Simulation summary

Within DFT-PBEsol, rhombohedral CdMnTe₂ (R3m) (remark: not the ground state) is found to have a total magnetic moment per atom of 1.2 Bohr magnetons per atom.